DFT results

BC8 germanium by GGA-PBEsol → lattice constant a 6.950 Å, density 5.749 g/cm³, mean distance to the nearest neighbour 2.460 Å [measured: a = 6.932 Å (BC8, 298 K, metastable, recovered from high pressure, powder X-ray diffraction), density = 5846 kg/m³ (δ, cubic, metastable, decompressed from high pressure)]
CsAsCl6 in F-43m, #216, lattice parameters set to CsVCl6 values by r²SCAN → electron effective mass 0.71 m_e